Calculated properties

hydroxylated α-cristobalite SiO2(101) with 4.9 single silanols per nm², reaction O-H* + SiH3(NSi2H6) → O-SiH3* + disilazane (first ligand exchange), lateral cell area of 1.63 nm²
functional: r²SCAN+rVV10
Bader partial charge of the reacting oxygen atom at the transition state: -1.58 e
Bader partial charge of the reacting hydrogen atom at the transition state: 0.54 e
Bader partial charge of the reacting silicon atom at the transition state: 2.88 e
Bader partial charge of the reacting nitrogen atom at the transition state: -2.19 e

amorphous Al2O3 surface with an OH density of 7.2 nm⁻², reaction [C4H9O3P]H* + Mo(NtBu)2(NMe2)2 → [C4H9O3P]Mo(NtBu)2(NMe2)* + HNMe2 (Mo(NtBu)2(NMe2)2 = bis(tert-butylimido)bis(dimethylamido)molybdenum) at a full inhibitor layer of butylphosphonic acid (bound by BuPO3H2 + OH* → PC4H10O3* + H2O; 5.4 per nm²), slab cell with a surface area of 1.11 nm²
functional: r²SCAN+rVV10
remark: one patch of a glass that a learned potential made; the reference layer relaxed to a lower form; the slab has a lower form
atoms-in-molecules (AIM) charge of the reacting O atom at the transition state: -1.49 e
atoms-in-molecules (AIM) charge of the reacting H atom at the transition state: 0.58 e
atoms-in-molecules (AIM) charge of the reacting Mo atom at the transition state: 2.25 e
atoms-in-molecules (AIM) charge of the reacting N atom at the transition state: -1.18 e

amorphous HfO2 surface with an OH density of 6.7 nm⁻², reaction O-[C3H9Si]* + Hf(NMe2)4 → O-Hf(NMe2)3* + [C3H9Si]NMe2 (Hf(NMe2)4 = tetrakis(dimethylamido)hafnium) at a full inhibitor layer of (diethylamino)trimethylsilane (bound by SiMe3(NEt2) + H* → SiC3H9* + C4H11N; 2.5 per nm²), less one molecule per cell,, slab cell with a surface area of 1.19 nm²
functional: r²SCAN+rVV10
remark: an unconfirmed saddle; one patch of a glass that a learned potential made; other bonds change too
atoms-in-molecules (AIM) charge of the reacting O atom at the transition state: -1.54 e
atoms-in-molecules (AIM) charge of the reacting Si atom at the transition state: 2.93 e
atoms-in-molecules (AIM) charge of the reacting Hf atom at the transition state: 2.46 e
atoms-in-molecules (AIM) charge of the reacting N atom at the transition state: -1.28 e